First-principles data

Calculations on the point defect As(S) (site 1 of 4) in Zn₃Cd₂S₄Se (R3m) (6.25% As doping) with r²SCAN (remark: doubtful: the moment doesn't fit the electron count, so bands are partly filled on this k-mesh) yield a M_tot per cell of 0.778 μB and a maximum atom-resolved spin moment of 0.202 μB.
Calculations on the point defect Cd(In) (site 1 of 6) in In₆PAs₃Sb₂ (P3m1) (1/18 substitution) with GGA-PBE (remark: doubtful: the moment doesn't fit the electron count, so bands are partly filled on this k-mesh) yield a M_tot per cell of 0.778 μB and a maximum atom-resolved spin moment of 0.053 μB.
Calculations on a neutral Mg vacancy (site 3 of 4) in Mg4CdSe5 (Cm) (30-atom cell) with GGA-PBE yield a M_tot per cell of 1.994 μB and a maximum atom-resolved spin moment of 0.265 μB.
Calculations on the point defect In(Pb) (next to 6 Se) in Pb₄Se₃S (Pm3̄m) (1/16 substitution) with mBJ (remark: doubtful) yield a M_tot per cell of 0.407 μB and a maximum atom-resolved spin moment of 0.129 μB.
With r²SCAN, we obtain for the point defect Ga(Sn) in SnGeSiN₄ (P2₁/m) (1/4 substitution) a M_tot per cell of 1 μB and a maximum atom-resolved spin moment of 0.249 μB.
Calculations on the point defect V(N)⁰ (next to 3 In, 1 Sc and 2 Y) in In₂Sc₂YN₅ (C2/m) (30-atom host supercell) with GGA-PBE (remark: doubtful) yield a M_tot per cell of 0.374 μB and a maximum atom-resolved spin moment of 0.067 μB.
Calculations on the point defect V(Zn)⁰ in ZnMgO₂ (R3̄m) (-1.5% biaxial strain in the (0001) plane (cubic {111}), 28-atom supercell) with GGA-PBEsol (remark: doubtful: the moment doesn't fit the electron count, so bands are partly filled on this k-mesh) yield a M_tot per cell of 1.741 μB and a maximum atom-resolved spin moment of 0.123 μB.
With WC, we obtain for the point defect Cu(Pb) (site 3 of 3) in Pb₆S₅Se (P3̄m1) (5.56% Cu doping) (remark: doubtful) a M_tot per cell of 0.042 μB and a maximum atom-resolved spin moment of 0.006 μB.
Calculations on a neutral In vacancy (4-fold site) in InAlO3 (Cm) (30-atom cell) with r²SCAN yield a M_tot per cell of 3 μB.
Calculations on a neutral C vacancy (site 3 of 6) in PbSi5C6 (P3m1) (36-atom cell) with HSEsol (remark: doubtful) yield a M_tot per cell of 0.444 μB and a maximum atom-resolved spin moment of 0.052 μB.
Calculations on the point defect P(S) in a sheet of MoSTe (14.3% P doping) with GGA-PBEsol yield a M_tot per cell of 1 μB and a maximum atom-resolved spin moment of 0.131 μB.
With PBE+D3(BJ), we obtain for the point defect V(Ge)⁰ in argutite (GeO₂) (24-atom host supercell) (remark: doubtful: the moment doesn't fit the electron count, so bands are partly filled on this k-mesh) a M_tot per cell of 3.78 μB and a maximum atom-resolved spin moment of 0.488 μB.
With HSE, we obtain for the point defect Ti(In) in Al₃InN₄ (P3m1) (1/4 substitution) (remark: doubtful) a M_tot per cell of 0.500 μB and a maximum atom-resolved spin moment of 0.204 μB.
Calculations on the point defect C(P) in Al₂NP (R3m) (1/7 substitution) with GGA-PBEsol (remark: doubtful) yield a M_tot per cell of 0.261 μB and a maximum atom-resolved spin moment of 0.016 μB.
With revPBE, we obtain for the point defect P(C) (next to 3 Hf and 1 Si) in HfSiC₂ (R3m) (with 3.85% phosphorus and +2.25% equibiaxial strain parallel to (0001) in the ordered crystal's frame) (remark: doubtful: the moment doesn't fit the electron count, so bands are partly filled on this k-mesh) a M_tot per cell of 0.759 μB and a maximum atom-resolved spin moment of 0.042 μB.
Calculations on the point defect Si(As) in Al₂InP₂As (P3m1) (1/9 substitution) with LDA (remark: doubtful) yield a M_tot per cell of 0.453 μB and a maximum atom-resolved spin moment of 0.087 μB.
Calculations on a neutral N vacancy in ScInN2 (R-3m) (28-atom cell) with PBE+rVV10L (remark: doubtful) yield a M_tot per cell of 0.331 μB and a maximum atom-resolved spin moment of 0.031 μB.
Calculations on the point defect V(O)⁰ in CrOBr (Pmmn) (24-atom host supercell) with rev-vdW-DF2 yield a M_tot per cell of 24 μB and a maximum atom-resolved spin moment of 2.863 μB.
Calculations on N substituting for O (site 7 of 8) in Zr2MoWO10 (Cm) (10% N) with LDA yield a M_tot per cell of 1 μB and a maximum atom-resolved spin moment of 0.389 μB.
With GGA-PBEsol, we obtain for the point defect Bi(Se) (site 2 of 2) in Cd₅S₃Se₂ (Cm) (25% Bi doping) (remark: doubtful) a M_tot per cell of 0.332 μB and a maximum atom-resolved spin moment of 0.149 μB.
Calculations on P substituting for Se in B2CSe (R3m) (1 in 7) with HSE (remark: doubtful) yield a M_tot per cell of 0.000 μB and a maximum atom-resolved spin moment of 0.000 μB.
With r²SCAN, we obtain for the point defect Cl(O) (site 3 of 3) in Ti₂LaKO₆ (P4/mmm) (8.33% Cl doping) (remark: doubtful: the moment doesn't fit the electron count, so bands are partly filled on this k-mesh) a M_tot per cell of 0.751 μB and a maximum atom-resolved spin moment of 0.202 μB.
With GGA-PBE, we obtain for the point defect V(Sb)⁰ in zinc-blende InSb (F4̄3m) (32-atom host supercell) (remark: doubtful) a M_tot per cell of 0.222 μB and a maximum atom-resolved spin moment of 0.018 μB.
Calculations on the point defect Cd(Ga) (next to 1 Ga and 3 Se) in Ga₂SeS (P6̄m2) (1/16 substitution) with r²SCAN (remark: doubtful: the moment doesn't fit the electron count, so bands are partly filled on this k-mesh) yield a M_tot per cell of 0.590 μB and a maximum atom-resolved spin moment of 0.033 μB.
Calculations on the point defect Liᵢ⁰ in MnMgO₃ ilmenite (40-atom host supercell) with r²SCAN (remark: doubtful) yield a M_tot per cell of 0.004 μB and a maximum atom-resolved spin moment of 2.851 μB.
Calculations on the point defect V(Si)⁰ in ZnMgSiO₄ (Imma) (28-atom host supercell) with rVV10 (remark: doubtful: the run may have ended in a false, metastable or unconverged electronic or spin state) yield a M_tot per cell of 1.965 μB and a maximum atom-resolved spin moment of 0.285 μB.
With GGA-PBEsol, we obtain for the point defect V(Mn)⁰ in MnCdSe₂ (Cm) (32-atom host supercell) (remark: doubtful: the moment doesn't fit the electron count, so bands are partly filled on this k-mesh) a M_tot per cell of 4.502 μB and a maximum atom-resolved spin moment of 3.992 μB.
With LDA, we obtain for a neutral Si vacancy (site 1 of 3) in SiO2 (C2) (24-atom cell) a M_tot per cell of 4 μB and a maximum atom-resolved spin moment of 0.600 μB.
Calculations on a neutral Ta vacancy in Li2TaNbO6 (R3) (40-atom cell) with WC yield a M_tot per cell of 5 μB and a maximum atom-resolved spin moment of 0.997 μB.
With r²SCAN, we obtain for the point defect V(Hg)⁰ (site 1 of 2) in Hg₃Cd₃Mg₂Se₈ (P222) (32-atom host supercell) (remark: doubtful: the moment doesn't fit the electron count, so bands are partly filled on this k-mesh) a M_tot per cell of 1.104 μB and a maximum atom-resolved spin moment of 0.144 μB.
Calculations on the point defect As(S) (12-fold site) in PbCl2-type ThS₂ (Pnma) (1/16 substitution) with r²SCAN (remark: doubtful) yield a M_tot per cell of 0.112 μB and a maximum atom-resolved spin moment of 0.040 μB.
Calculations on Al substituting for Sn in Ge3Sn3N8 (R-3m) (1 in 6) with mBJ yield a M_tot per cell of 1 μB and a maximum atom-resolved spin moment of 0.147 μB.